Calculated properties

reaction RuCp2* → Ru(cyclo[CCHCHCHCH])(Cp)* + H* on Ru(0001); harmonic transition-state theory on optB88-vdW//rev-vdW-DF2 (remark: the same calculation in rev-vdW-DF2 missed its lab check on barriers); log10 k$_{fwd}$ (s⁻¹) at 200 °C: 10.6; log10 k$_{fwd}$ (s⁻¹) at 300 °C: 11.0; log10 k$_{fwd}$ (s⁻¹) at 400 °C: 11.3; log10 k$_b$ (s⁻¹ per site, unit coverages) at 300 °C: -10.3; log10 of the reaction probability per gas-surface collision at 300 °C: 0.0
reaction SiCl* + H* → HCl* + Si* on Si-terminated MnP-type RhSi(011) (axes b < a < c); harmonic transition-state theory on rev-vdW-DF2 (remark: this method missed its lab check on barriers); log10 of the forward reaction rate per site in s⁻¹ at unit coverages and 200 °C: -0.7; log10 of the forward reaction rate per site in s⁻¹ at unit coverages and 300 °C: 1.7; log10 of the forward reaction rate per site in s⁻¹ at unit coverages and 400 °C: 3.4; log10 k$_b$ (s⁻¹ per site, unit coverages) at 300 °C: 9.0
CH$_2$N* → HCN* + H* on the Si-terminated NbSi$_2$(10$\bar{1}$2) surface; harmonic transition-state theory on r2SCAN+rVV10//rev-vdW-DF2 (remark: the same calculation in rev-vdW-DF2 missed its lab check on barriers; the surface itself rearranges); log10 k$_{fwd}$ (s⁻¹) at 200 °C: 0.5; log10 k$_{fwd}$ (s⁻¹) at 300 °C: 2.7; log10 k$_{fwd}$ (s⁻¹) at 400 °C: 4.3
reaction NH2* → NH* + H* on Si-terminated ZrSi2(021) (axes c < a < b); harmonic transition-state theory on RPBE//rev-vdW-DF2; log10 k$_{fwd}$ (s⁻¹) at 200 °C: -0.3; log10 k$_{fwd}$ (s⁻¹) at 300 °C: 2.1; log10 k$_{fwd}$ (s⁻¹) at 400 °C: 3.7; log10 k$_b$ (s⁻¹ per site, unit coverages) at 300 °C: 1.6
the reaction Zn(C2H5)* + MoO2Br2* → Zn(C2H5)Br* + MoO2Br* on Mo(110); harmonic transition-state theory on r2SCAN+rVV10//rev-vdW-DF2 (remark: the same calculation in rev-vdW-DF2 missed its lab check on barriers; only an estimate, as no saddle converged; a reactant or product has no intact minimum); log10 of the forward reaction rate per site in s⁻¹ at unit coverages and 200 °C: -2.0; log10 of the forward reaction rate per site in s⁻¹ at unit coverages and 300 °C: 0.4; log10 of the forward reaction rate per site in s⁻¹ at unit coverages and 400 °C: 2.1
reaction Rh(acac)(cod)* → Rh(cyclo[CH2CH2CHCHCH2CHCHCH])(acac)* + H* on Rh(211), acac: acetylacetonate, cod: 1,5-cyclooctadiene; harmonic transition-state theory on r2SCAN+rVV10//rev-vdW-DF2 (remark: the same calculation in rev-vdW-DF2 missed its lab check on barriers; the slab's lower magnetic state isn't used); log10 k$_{fwd}$ (s⁻¹) at 200 °C: 9.0; log10 k$_{fwd}$ (s⁻¹) at 300 °C: 9.7; log10 k$_{fwd}$ (s⁻¹) at 400 °C: 10.3; log10 k$_b$ (s⁻¹ per site, unit coverages) at 300 °C: -5.6; log10 of the reaction probability per gas-surface collision at 300 °C: 0.0
reaction ring-C6* → chain-C6* on Al/Ir-terminated IrAl(110), chain-C6: a chain of bare carbon atoms, ring-C6: a ring of bare carbon atoms; harmonic transition-state theory on RPBE//rev-vdW-DF2; log10 k$_{fwd}$ (s⁻¹) at 200 °C: 6.8; log10 k$_{fwd}$ (s⁻¹) at 300 °C: 8.0; log10 k$_{fwd}$ (s⁻¹) at 400 °C: 8.8; log10(k$_{rev}$/s⁻¹) at 300 °C: -3.6
surface reaction CH$_2$CHCHCH$_2$* + O* ⟶ CH$_2$CHCCH$_2$* + OH* on the Ir(211) slab; harmonic transition-state theory on RPBE//rev-vdW-DF2; log10 of the forward reaction rate per site in s⁻¹ at unit coverages and 200 °C: -9.7; log10 of the forward reaction rate per site in s⁻¹ at unit coverages and 300 °C: -5.8; log10 of the forward reaction rate per site in s⁻¹ at unit coverages and 400 °C: -3.0; log10 k$_b$ (s⁻¹ per site, unit coverages) at 300 °C: 0.1